crystal & symmetry & case & theory & calculated E$_{g}$ [eV] \\
\hline
Cl$_{2}$HLa & R3m, #160 & 2D form, 3 layers thick & LDA & 3.93 \\